r²SCAN+U run on orthorhombic Cu16PbSr7O24 (space group Pmmm) finished: min. optical phonon freq. (Γ point) = 27 1/cm
r²SCAN+rVV10 run on MoTe2O7 (space group Pmn21) finished: min. optical phonon freq. (Γ point) = 39 1/cm, highest zone-centre phonon wavenumber with the longitudinal-optical (LO) correction = 945 1/cm